Calculations on the (010) surface of MgSnPAs [Cc] (8.5 Å film) with GW (G₀W₀@PBEsol) yield a computed electronic band gap of 2.02 eV.
With rev-vdW-DF2, we obtain for the (010) facet of NaO<sub>3</sub> [Imm2] (16.2 Å film) a computed electronic band gap of 0.00 eV.
Calculations on the (10-10) facet of Rh<sub>2</sub>V<sub>3</sub>Ta<sub>3</sub> [R32] (8.0 Å film) with HSE06 hybrid DFT yield a computed electronic band gap of 0.00 eV.
With GGA-PBEsol, we obtain for NiRuCaSi<sub>2</sub> [I-4m2] a computed electronic band gap of 0.00 eV.
Calculations on Y<sub>8</sub>O<sub>3</sub>N<sub>3</sub> [C222] with r2SCAN meta-GGA yield a computed electronic band gap of 0.00 eV.
Calculations on PtSn<sub>3</sub>S<sub>8</sub> [P-3m1] with r²SCAN+D3(BJ) yield a computed electronic band gap of 1.62 eV.
With r²SCAN+SOC, we obtain for La<sub>3</sub>Sb [Pm-3m] a computed electronic band gap of 0.00 eV.
Calculations on Cs2RbCr3Se6 [Cm] with PBEsol+DMFT yield a computed electronic band gap of 1.31 eV.
With HSE06 hybrid DFT, we obtain for the (110) facet of Ag<sub>3</sub>Au<sub>4</sub> [Immm] (11.7 Å film) a computed electronic band gap of 0.00 eV.
Calculations on Pd<sub>4</sub>Ti<sub>4</sub>Zr<sub>3</sub>Hf [I4mm] with GGA-PBEsol yield a computed electronic band gap of 0.00 eV.
Calculations on the (10-10) surface of MgRuAs [P-62m] (5.8 Å film) with HSE06 hybrid DFT yield a computed electronic band gap of 0.00 eV.
Calculations on the (001) facet of CoMg<sub>4</sub> [C2/c] (15.6 Å film) with HSE06 hybrid DFT yield a computed electronic band gap of 0.00 eV.
Calculations on VZr<sub>2</sub>Ge<sub>6</sub> [C222] with HSE12s yield a computed electronic band gap of 0.00 eV.
Calculations on the (11-20) facet of SnPtSc [P6<sub>3</sub>mc] (9.0 Å film) with HSE12 yield a computed electronic band gap of 0.00 eV.
With HISS, we obtain for the (101) facet of Mg<sub>2</sub>Sr<sub>3</sub> [P4/mmm] (12.3 Å film) a computed electronic band gap of 0.00 eV.
Calculations on Al2AsBi [I-42d] with HSE06 hybrid DFT yield a computed electronic band gap of 1.35 eV.